{"formula": "Ti₅Si₃", "sg": "P6₃/mcm", "case": "Ca on the Si site (Ca_{Si}), chemical potentials bounded by the elemental phases or spontaneous vacancy formation, competing compounds not considered", "xc": "optB86b-vdW on r2SCAN geometries", "remark": "not checked against measurements", "solution energy (Ti-rich, Ca from bulk Ca) [eV]": 3.72, "solution energy (Si-rich, Ca from bulk Ca) [eV]": 5.79}